## Ca2PH (P4/nmm, No. 129)
r2SCAN meta-GGA results
bulk elastic modulus: 55 GPa

## Y5CoAu4 (P4/mmm, No. 123)
HSE06 hybrid DFT results
mean density of states in a window of roughly ±0.2 eV centred on E_F: 0.526 states/eV per atom
degree of spin polarisation around E_F: -1.15 %
highest spin moment of any atom: 1.782 Bohr magnetons

## La2OSeF2 (R-3m, No. 166), at 12 GPa
DFT (PBEsol) results
hole effective mass m_h* harmonically averaged over directions: 1.202 m0

## Mg2GeO4 (I-42d)
r2SCAN meta-GGA results
enthalpy of formation: -2.53 eV per atom

## TiMo2S2Se4 (P3m1, No. 156)
r²SCAN+D3(BJ) results
spectral reflectance at 589 nm: 38.08 %
index of refraction at 589 nm: 4.090
extinction coefficient k at 589 nm: 0.716
index of refraction at 193 nm: 1.303
extinction coefficient k at 193 nm: 2.155

## AlB6P7 (R3, No. 146)
SCAN results
remark: doubtful: it includes the strain energy of another functional's geometry
enthalpy of formation: -0.41 eV per atom

## Sn2Zn4SSe5 (Cm)
r2SCAN meta-GGA results
electron effective mass m*: 1.02 m0

## Ge2ZnO2Cl2 (C2/m, No. 12)
r²SCAN+rVV10 results
enthalpy of formation: -1.29 eV per atom

## Sc3GaAl4N8 (Cm, No. 8), -2% biaxial strain in the (010) plane
DFT (PBEsol) results
energy relative to the unstrained structure: 8.143 meV/atom
⟨σ_∥⟩ (tension positive): -5.162 GPa

## NaCl (R3m), +3% biaxial strain in the (11-20) plane
PET-OMat-S+D3(BJ) (machine-learned potential) results
⟨σ_∥⟩ (tension positive): 0.401 GPa

## Mo2Cr3C2 (C2/m, No. 12), +2.4% uniaxial strain along [100]
HSE06 hybrid DFT results
remark: doubtful: the average over energy may be far from the value at the Fermi level itself, and can even change the other way
mean density of states in a window of roughly ±0.2 eV centred on E_F: 0.408 states/eV per atom

## MnRuRhGa (R3m), at 6 GPa
DFT (PBEsol) results
cell parameter a: 4.168 Å
cell length c: 10.21 Å
theoretical density: 10.66 g cm⁻³
average nearest-neighbour interatomic distance: 2.544 Å
distance from ruthenium to the closest atom in its first coordination shell: 2.536 Å
longest Ru–neighbour distance in the first coordination sphere: 2.559 Å

## CoPtPd6Si8 (Pm)
DFT (PBEsol) results
mean density of states in a window of roughly ±0.4 eV centred on E_F: 0.267 states/eV per atom

## Sb4Te3 (R-3m, No. 166), -3% uniaxial strain along [11-20]
MACE-MPA-0 (machine-learned potential) results
average volume per atom: 32.9 Å³ per atom

## Zr4FeNiSb2 (Pm)
HSE06 hybrid DFT results
computed energy gap: 0.00 eV

## Ir2TiGa (Fm-3m, No. 225)
r2SCAN meta-GGA results
mean density of states in a window of roughly ±0.2 eV centred on E_F: 1.225 states/eV per atom
average v_F: 1.943 10⁵ m/s

## Sn3S2Se2Te2 (P3m1, No. 156)
TM results
remark: doubtful: it includes the strain energy of another functional's geometry
enthalpy of formation: -0.35 eV per atom

## PtTa2Te5Se (Cm, No. 8)
HSE06 hybrid DFT results
mean density of states in a window of roughly ±0.2 eV centred on E_F: 0.178 states/eV per atom

## Au2PdIn (I4/mmm)
HSE06 hybrid DFT results
bulk elastic modulus: 132 GPa

## LiFeSe2 (I41/amd, No. 141)
DFT (PBEsol) results
mean density of states in a window of roughly ±0.2 eV centred on E_F: 0.969 states/eV per atom
degree of spin polarisation around E_F: -68.65 %
highest spin moment of any atom: 2.405 Bohr magnetons

## Hf2CoIn (P4/mmm)
DFT-LDA results
mean density of states in a window of roughly ±0.2 eV centred on E_F: 1.146 states/eV per atom
average v_F: 2.518 10⁵ m/s
degree of spin polarisation around E_F: -3.63 %
highest spin moment of any atom: 0.172 Bohr magnetons

## In3Se2S (P3m1, No. 156)
SG4 results
computed energy gap: 0.43 eV

## TaRh2Co (Ama2, No. 40), on the lattice of WRh2Co
HSE06 hybrid DFT results
computed energy gap: 0.00 eV

## Rb4NaI5 (Immm)
DFT (PBEsol) results
computed energy gap: 3.59 eV

## SnMo3S7Te (P3m1, No. 156)
rev-vdW-DF2 results
average volume per atom: 19.7 Å³ per atom

## Ba4RhAu (C2/m, No. 12)
r2SCAN meta-GGA results
computed energy gap: 0.00 eV

## Lu3O4At (P4/mmm)
r2SCAN meta-GGA results
cell parameter a: 3.895 Å
cell length c: 9.246 Å
theoretical density: 9.457 g cm⁻³
average nearest-neighbour interatomic distance: 2.352 Å

## Cs2Na2NiPdSe4 (Pmm2, No. 25)
MGGAC results
computed energy gap: 0.96 eV

## Cu5Au2Al (I4/mmm)
MACE-MPA-0 (machine-learned potential) results
enthalpy of formation: -0.10 eV per atom

## ordered MgS0.25Se0.75 (Amm2, No. 38), +3.6% biaxial strain in the (001) plane
r2SCAN meta-GGA results
hole effective mass m_h* harmonically averaged over directions: 0.639 m0
energy relative to the unstrained structure: 8.831 meV/atom
⟨σ_∥⟩ (tension positive): 1.495 GPa

## Hg3Be5S7Se (P3m1)
HSE06 hybrid DFT results
average volume per atom: 18.5 Å³ per atom

## Ge2Pb9C5 (R3m, No. 160)
r2SCAN meta-GGA results
enthalpy of formation: 0.98 eV per atom